{"formula": "In-Ga-O in the amorphous phase (In:Ga at. ratio 3:1)", "case": "In atom (bonded to 6 O; 2.82 Å from the defect) at an O vacancy holding one H (charge -1; as H on metal; the missing O was bonded to 4 In; nearest metals Ga at 1.6 Å, In at 2.2 Å, In at 2.3 Å, In at 2.6 Å and In at 3.7 Å)", "xc": "LAK on r2SCAN geometries", "remark": "such values missed their lab check, which had only other elements; a learned potential made the glass; it may ionize in a larger cell; metals trap two of the electrons, and in HSE06 such forms are almost never as stable as charge +1", "¹¹⁵In quadrupole coupling C_Q (eQV_zz/h) [MHz]": 132}
{"formula": "CH3C(O)CHCCH2 adsorbed on Si-terminated PtSi(011) (axes b < a < c)", "xc": "detailed balance with unit sticking on optB88-vdW//rev-vdW-DF2", "remark": "the same calculation in rev-vdW-DF2 missed its lab check on binding energies", "log10 of the thermal desorption rate constant k_des in s⁻¹ at 200 °C": -14.5, "log10 of the thermal desorption rate constant k_des in s⁻¹ at 300 °C": -8.5, "log10 of the thermal desorption rate constant k_des in s⁻¹ at 400 °C": -4.3}
{"formula": "4H-SiC(0001), with one H on each top Si atom, after replacing 12.2 H per nm² by F", "case": "removal of one surface atom as SiF(g), 0.98 nm² cell", "xc": "r2SCAN+rVV10", "remark": "not checked against measurements; a rebuilt layer, which a real surface needn't reach; an upper bound; on the hexagonally stacked one of this polytype's two terraces", "ΔE_rem (minimum over sites found, any ligands supplied by the surface) [eV]": 9.62}
{"formula": "the Σ3 (55-1)/(117)[1-10] asymmetric tilt grain boundary in rock-salt TiN", "xc": "PBEsol", "remark": "not checked against measurements; a lower structure may exist; the cut leaves faces that lie above the crystal's plain ones", "interfacial work of separation [J m-2]": 3.75}
{"formula": "α-cristobalite SiO2(101) slab with single (Q3) silanols at a coverage of 4.9 nm⁻²", "case": "surface O atom (bonded to H and Si, and to Al of the adsorbate; 0.1 Å above the adsorbate-free surface's top heavy atom) beside intact adsorbed AlMe2F, coverage 0.61 per nm²", "xc": "HSE06 ΔSCF on r2SCAN+rVV10 geometries", "remark": "its lab check passed, but had no case like this", "O 1s BE (vs. E_vac of the adsorbate-free surface, one-point calibration to experiment) [eV]": 540.00, "O 1s binding energy shift relative to the substrate peak [eV]": 2.05}
{"formula": "bare CoSi2(111), ending in a Si-Co-Si trilayer", "case": "surface Si atom (bonded to 2 Co and Si, and to F and C of the adsorbate; 0.6 Å above the adsorbate-free surface's top heavy atom) beside reacted CF2 (split into CF (on Co and Si) and F (on Si)), coverage 0.91 per nm²", "xc": "r2SCAN ΔSCF on r2SCAN+rVV10 geometries", "remark": "its lab check passed, but had no case like this; other products may be lower", "Si 2p3/2 binding energy (referenced to the Fermi level, calibrated to one measured line) [eV]": 100.03, "Si 2p3/2 binding energy shift relative to the substrate peak [eV]": 0.64, "Si 2p3/2 BE shift from the substrate line (initial-state part only) [eV]": 0.31, "final-state relaxation term in BE(Si 2p3/2) − BE(substrate Si 2p3/2) [eV]": 0.33}
{"formula": "nickel incorporated on the aluminum sublattice at the Σ5 (310) symmetric tilt grain boundary about [001] in CsCl-type NiAl", "case": "1.29 solute atoms per nm²", "xc": "r2SCAN", "minimum Ni–Al separation [Å]": 2.33, "shortest Ni-Ni contact [Å]": 2.47, "change in grain boundary normal expansion with respect to the clean boundary [Å]": -0.04}
{"formula": "amorphous Al2O3 on amorphous In3GaZn2O8", "case": "In atom (bonded to 6 O at 2.11 to 2.31 Å; 1.1 Å into the amorphous In3GaZn2O8 from the interface) in a stack", "xc": "r2SCAN ΔSCF on HSE06 geometries", "remark": "atoms' shifts narrowly missed their lab check; one small model of the interface", "In 3d core-electron binding energy shift (ΔCEBE), with the a-In3GaZn2O8 interior average set to zero [eV]": 0.27}
{"formula": "reaction cyclo[C(CHC)CCCHCH]* → cyclo[CCCCHCH]* + CHC* on Al-terminated RuAl(100)", "xc": "rev-vdW-DF2", "remark": "this method missed its lab check", "ETS − EIS, with the adsorbed reactant as initial state [eV]": 1.75}
{"formula": "a-InGaZnO (In:Ga:Zn = 5:1:6)", "case": "In atom (bonded to 5 O; 2.40 Å from the defect) at interstitial H (charge -1; as a hydroxyl; nearest metals Zn at 2.1 Å, In at 2.4 Å, Zn at 2.5 Å, Zn at 2.6 Å and Zn at 2.9 Å)", "xc": "r2SCAN", "remark": "not checked against measurements; a learned potential made the glass; the structure isn't a minimum in HSE06; it may ionize in a larger cell; metals trap two of the electrons, and in HSE06 such forms are almost never as stable as charge +1; includes a lasting rearrangement of the glass; without the cell's charged background, about 0.2 eV higher per unit of positive charge; with the core hole its sign may differ", "In 1s binding energy shift in the initial-state approximation, relative to the In mean in the pristine film [eV]": -0.12, "initial-state ΔBE(In 1s) vs. the same atom without the defect [eV]": 0.23}
{"formula": "polar o-Hf0.5Zr0.5O2 with 6.25% of the cations replaced by La and 1.56% of the O sites left vacant as compensation", "case": "(111) film at -2% biaxial strain, one quasi-random Hf15Zr15La2O63 cell, uniform polarization reversal through the tetragonal structure", "xc": "r2SCAN+rVV10", "mean anion displacement between the two polarization states, relative to the cations [Å]": 0.529, "path-averaged Z* per anion [e]": -1.97}
{"formula": "zinc-blende AlAs", "sg": "F-43m", "case": "H_i, in the lowest form on its migration path", "xc": "PBEsol", "remark": "not checked against measurements", "relaxation volume ΔV_rel of the +1 charge state, Fermi energy at the valence band edge [Å³]": 10.9, "Ω_rel for q = +1 with EF at the conduction-band minimum [Å³]": 7.1}
{"formula": "gaseous ScCl(OiPr)", "case": "name: chloro(isopropoxo)scandium", "xc": "ωB97M-V//ωB97X-D3(BJ)", "remark": "not checked against measurements", "adiabatic ionization potential [eV]": 6.23}
{"formula": "beta-Si3N4", "case": "nearest-neighbor Al_Si–C_Si pair, charge -1", "xc": "r2SCAN", "remark": "such values missed their lab check", "initial-state ΔBE(N 1s) vs. defect-free crystal (single atom at r = 0.8 Å from defect center) [eV]": -0.59, "initial-state ΔBE(N 1s) vs. defect-free crystal (single atom at r = 1.8 Å from defect center) [eV]": 0.17, "N 1s ΔBE (initial state, defective minus perfect crystal, 2-atom average at 2.5 Å from the defect center) [eV]": -1.46, "initial-state ΔBE(Si 2p) vs. defect-free crystal (single atom at r = 2.5 Å from defect center) [eV]": -0.51, "N 1s ΔBE (initial state, defective minus perfect crystal, 2-atom average at 2.6 Å from the defect center) [eV]": 0.16, "initial-state ΔBE(N 1s) vs. defect-free crystal (single atom at r = 3.1 Å from defect center) [eV]": -1.25}
{"formula": "gaseous SnF4(AsH3)", "case": "name: (arsine)tetrafluorotin", "xc": "ωB97X-D3(BJ)", "zero-point energy [eV]": 0.903}
{"formula": "formation of SiCl2FSiF3 from SiF4 and SiCl2 via gas-phase insertion", "xc": "PBE0-D3(BJ)//ωB97X-D3(BJ)", "remark": "the same calculation in ωB97M-V missed its lab check on activation energies", "activation enthalpy at 298 K relative to the separated reactants on the singlet surface [kJ/mol]": 60.4}
{"formula": "(2×1)-reconstructed Si(001) slab with the remaining surface sites capped by Cl atoms", "case": "reaction Si3H8(g) → Si2H5* + SiH3* (dissociative adsorption) at the two atoms of one dimer (bare Si and bare Si), 2.36 nm² cell", "xc": "HSE06-D3(BJ)//r2SCAN+rVV10 with a ωB97M-V cluster correction", "remark": "r2SCAN+rVV10 missed its lab check on barriers", "Ea (from the adsorbed state) [eV]": 0.38, "ΔETS (vs. separated reactants) [eV]": -0.47, "ΔE‡_rev [eV]": 2.40, "overall ΔE‡ (greatest rise from any state to any that follows it) [eV]": 0.38}
{"formula": "CH3CH2CH3 adsorbed on Al-terminated γ-TiAl(110)", "xc": "detailed balance with unit sticking on optB88-vdW//rev-vdW-DF2", "remark": "the same calculation in rev-vdW-DF2 missed its lab check on binding energies", "log10 of the thermal desorption rate constant k_des in s⁻¹ at 200 °C": 12.0, "log10 of the thermal desorption rate constant k_des in s⁻¹ at 300 °C": 12.4, "log10 of the thermal desorption rate constant k_des in s⁻¹ at 400 °C": 12.7}
{"formula": "Y-O bond breaking by HF2⁻(aq) in Y2O3 modeled as an Y(OH)2(H2O)-OY(OH)2(H2O) cluster", "case": "3 further explicit waters, etchant at 1 mol/L, a path on which the metal first binds the new group", "xc": "PBE0-D3(BJ)/SMD//B3LYP-D4", "remark": "this method missed its lab check; includes the metal's uptake of water; the metal may hold too few waters; forms with a further bridge, which can be much lower, were left out", "Gibbs free energy of the reactant complex relative to the separated reactants at 25 °C [kJ/mol]": -55.2, "Gibbs energy of activation Δ‡G for TS1 measured from the isolated reactants (formation of the Y-F bond, 25 °C) [kJ/mol]": -35.5, "G(first intermediate) − G(separated reactants) at 25 °C (intermediate with the bond intact and a new non-water group on the metal) [kJ/mol]": -89.9, "ΔG(separated reactants → transition state 2) for forming the Y–F bond at 25 °C [kJ/mol]": -54.9, "relative Gibbs energy ΔG of INT2 (bond uncleaved, incoming non-water group bound to the metal, 25 °C, separated reactants as zero) [kJ/mol]": -112.4, "G_rel of the 3rd TS (Y-O bond-breaking step, T = 25 °C, zero at isolated reactants) [kJ/mol]": -75.3}
{"formula": "ZnGaInO4", "sg": "P2/m", "case": "nearest-neighbor V_Ga–H_i pair, with its cations ordered, net spin 1 μB at charge -1 and 0 μB at charge -2", "xc": "DD-r2SCAN", "remark": "one charge is never the lowest (negative U)", "configuration coordinate displacement ΔQ for the -1/-2 transition [amu^½ Å]": 3.81, "maximum ionic displacement between the -1 and -2 charge states [Å]": 0.22}
{"formula": "a-InGaZnO (In:Ga:Zn = 1:3:2)", "case": "O atom (bonded to 2 In and 1 Ga at 1.83 to 2.20 Å), defect-free, quenched sample 7", "xc": "r2SCAN with semicore states", "remark": "such values missed their lab check; a learned potential made the glass", "¹⁷O quadrupole coupling C_Q (eQV_zz/h) [MHz]": 4.64}
{"formula": "free-standing h-BN monolayer with one B vacancy and one Ne atom on its surface", "xc": "transition-state theory on r2SCAN+rVV10", "remark": "not checked against measurements; rough, by a factor of ten or more; no tunnelling", "log₁₀ of the per-pore translocation rate in s⁻¹ from gas at 25 °C and 1 bar": -43.8, "base-10 logarithm of the per-pore translocation prefactor in s⁻¹ from the gas phase at 1 bar and 25 °C": 5.5, "log₁₀ of the per-pore translocation rate in s⁻¹ from gas at 400 °C and 1 bar": -16.0, "base-10 logarithm of the per-pore translocation prefactor in s⁻¹ from the gas phase at 1 bar and 400 °C": 5.8}
{"formula": "aqueous equilibrium [VOCl(OH)(H2O)3]⁺ + Cl⁻ + H⁺ ⇌ [VOCl2(H2O)3]⁺ + H2O", "xc": "ωB97M-V/SMD//B3LYP-D4 with 12 explicit outer waters plus a DLPNO-CCSD(T) correction found without them", "remark": "not checked against measurements, and ωB97M-V/SMD's mean absolute error on binding constants is 1.8 log units", "base-10 logarithm of the equilibrium constant at 25 °C": -3.5}
{"formula": "perovskite BaSnO3", "case": "(001) film at +1% biaxial strain, space group Fmmm, pseudocubic axes a ≤ b, single domain at 0 K and fixed strain", "xc": "PBEsol", "remark": "not checked against measurements; its symmetry isn't settled; the gap is narrow, which makes responses unsure", "secant permittivity along the film normal between ±1 MV/cm": 20.4, "out-of-plane induced polarization at 1 MV/cm [μC/cm2]": 1.71, "energy-storage density W at 1 MV/cm normal to the film [J/cm³]": 0.86}
{"formula": "gaseous InCl(OH)2", "case": "name: chlorodihydroxoindium", "xc": "CCSD(T)//ωB97X-D3(BJ)", "remark": "not checked against measurements", "VIE [eV]": 11.65, "adiabatic ionization potential [eV]": 10.56, "electron affinity at the fixed neutral geometry [eV]": 0.68, "adiabatic electron affinity EA_ad [eV]": 1.70, "anion vertical detachment energy [eV]": 2.90}
{"formula": "gaseous SiMe(OMe)3", "case": "name: trimethoxy(methyl)silane", "xc": "binary-encounter-Bethe (BEB) theory on Hartree-Fock orbitals with an ωB97M-V threshold", "remark": "not checked against measurements", "total electron-impact ionization cross section at 100 eV [Å²]": 17.6, "total electron-impact ionization cross section at 200 eV [Å²]": 14.5, "total electron-impact ionization cross section at 500 eV [Å²]": 8.75, "total electron-impact ionization cross section at 1000 eV [Å²]": 5.36}
{"formula": "germanium (100) surface in the 2×1 reconstruction with one hydrogen atom at each end of every dimer", "case": "etch step (*Ge)2(*GeH)GeH + MeOH(g) → (*Ge)2(*GeH)Ge(OCH3) + H2(g) (MeOH replacing H), 1.28 nm² cell", "xc": "r2SCAN+rVV10", "remark": "its k-points omit Γ, so the gap may be too wide", "highest occupied level of the slab relative to the vacuum level before reaction [eV]": -4.92, "vacuum-aligned LUMO level of the starting slab [eV]": -3.54, "highest occupied energy level of the slab relative to vacuum after the reaction step and removal of any gaseous product [eV]": -5.00}
{"formula": "a-SiCN:H with 39 at.% H (modeled as Si36N22C28H54)", "case": "reaction Si-H + HBr → Si-Br + H2 of one molecule with one Si-H bond, at one 1.49 Å bond picked as typical, with the attacked Si bonded to 2 H and 2 C, and the leaving H to 1 Si", "xc": "r2SCAN+rVV10", "remark": "barely checked against measurements; the glass is a bond-switching model; probably about 0.2 eV too low, to judge by coupled cluster on molecules", "ΔE‡ (relative to the separated gas molecule and glass) [eV]": 0.98, "Ea (from the molecule's lowest state next to the bond) [eV]": 1.36}
{"formula": "rutile GeO2", "sg": "P42/mnm", "case": "N on O's site, charge +2, spin 1/2, about C1 symmetry, nucleus: O with 1 N at 1.41 Å and 3 Ge at 1.98 to 2.18 Å, 1.41 Å from the atom with the most spin", "xc": "PBEsol on HSE06 geometries", "remark": "this charge is never the stable one", "¹⁷O A_iso [MHz]": -5.35, "axial component of the ¹⁷O hyperfine tensor, (A∥ − A_iso)/2 [MHz]": -13.2, "¹⁷O nuclear quadrupole coupling e²Qq/h [MHz]": -12.1, "Voronoi spin population of the atom [electrons]": 0.067}
{"formula": "SiH(GeH3)2-GeH3 + CH3C(O)OOH reaction in water (Si-Ge bond oxidation, cluster model of SiGe)", "case": "3 further explicit waters, etchant at 1 mol/L, an alternative to the lowest path found, one-step oxidation", "xc": "r2SCAN-D4/SMD//B3LYP-D4", "remark": "this method missed its lab check; ωB97M-V's barriers for Ge and SiGe are far above those from measured etch rates", "free energy of activation ΔG_act (25 °C, max. rise from reactants or any prior minimum) [kJ/mol]": 84.1}
{"formula": "MoO3* → MoO2* + O* on Mo(110)", "xc": "RPBE//rev-vdW-DF2", "ETS − EIS, with the adsorbed reactant as initial state [eV]": 0.40, "apparent activation energy relative to the gas-phase reactant [eV]": -4.08}
{"formula": "second intermediate in the aqueous cleavage of the Si-O bond of Si(OH)2F-OH by HF with H3O⁺", "case": "3 further explicit waters, etchant at 1 mol/L, its parts already together, associative path; at this point: adduct", "xc": "B3LYP-D4/C-PCM", "interatomic distance r(Si-O) for the bond to the departing group [Å]": 1.865}